rSCAN predicts that MoRuN₂ (P3m1) (pressurized to 10 GPa) has a density of states within about 0.2 eV of the Fermi level of 0.611 states/eV per atom.
GGA-PBE gives MnFe₂ (Fmmm) a volume of 11 Å³/atom.
Measurements on unstrained TiO2 (anatase, I41/amd) find a hole mass of 0.8 m_e (298 K). GGA-PBE predicts that anatase TiO2 (I41/amd) (+1.6% biaxial strain in the (100) plane) has a hole mass (harmonic mean over directions) of 1.526 m_e, an energy relative to the unstrained cell of 4.352 meV/atom and a mean in-plane stress, positive in tension of 3.841 GPa.
GGA-PBEsol gives phenacite-type germanium(IV) nitride (+2.25% strain applied along the [1-100] axis) a volume of 12 Å³/atom.
WC gives HfTi₂VSi₄ (Pmm2) (pressurized to 8 GPa) a theoretical band gap of 0.0 eV.
r2SCAN meta-GGA predicts that C15 TaV₂ (+2% strain along the [001] axis, no transverse cell relaxation) (remark: without LO-TO splitting) has a top optical phonon of 344 cm-1.
GGA-PBE predicts that PtPdSi (F-43m) (-1.5% strain applied along the [001] axis) has a volume of 16 Å³/atom.
r2SCAN meta-GGA predicts that YGa₂Al₃N₆ (P3m1) has an energy of formation of -1.2 eV/atom.
GGA-PBEsol gives Al₄O₅ (Cmcm) (pressurized to 2.5 GPa) a lattice constant a of 2.990 Å, a lattice constant b of 10.12 Å, a lattice constant c of 12.01 Å, a density of 3.433 g/cm³, a mean distance to the nearest neighbour of 1.818 Å and a shortest distance from Al to its first shell of neighbours of 1.758 Å.
rigid-ion Morse (force field) predicts that Mg₂TiSn₃O₁₀ (Cm) ((001) plane strained biaxially by +0.75%) has a volume of 13 Å³/atom.
GGA-PBE predicts that V₄Ni₄SnSi₃ (P-43m) has an energy of formation of -0.2 eV/atom.
rev-vdW-DF2 predicts that Ge2ZnO3 (P4mm) has a volume of 15 Å³/atom.